DFT results

| Crystal | Symmetry | Theory | Bulk elastic modulus [GPa] |
|---|---|---|---|
| InGaAlN3 | P3m1 | PET-MAD-S 1.6 (machine-learned potential) | 176 |
| VAs2 | I4/mmm | DFT (r2SCAN) | 122 |
| L12 YPd3 | Pm-3m | DFT-PBEsol | 147 |
| CaTiIrGa | F-43m | PET-OMAD-S (machine-learned potential) | 121 |
| Cr7Ru | I4/mmm | MACE-MPA-0 (machine-learned potential) | 209 |
| Y2SbTe | Fd-3m | MACE-MPA-0 (machine-learned potential) | 57 |
| Ti4CrCN4 | I4mm | SevenNet-l3i5 (machine-learned potential) | 264 |
| Pb3Sn2MgS6 | C2/m | DFT-PBEsol | 59 |
| RbSrSb | P63/mmc | DFT (LDA) | 31 |
| Zr2Au4Cd3 | P-3m1 | PET-MAD-S 1.6 (machine-learned potential) | 106 |
| In4AsSb3 | Pc | MACE-MPA-0 (machine-learned potential) | 42 |
| TiCo2Al5 | I4/mmm | DFT (r2SCAN) | 141 |
| Cr2Ni2AgAu3 | Fmmm | DFT-PBEsol | 166 |
| Ag3ClI2 | Imm2 | DFT-PBEsol | 35 |
| SrZn7O8 | P3m1 | rigid-ion Morse (force field) | 123 |
| NpOs2Si2 | I4/mmm | MACE-MPA-0 (machine-learned potential) | 166 |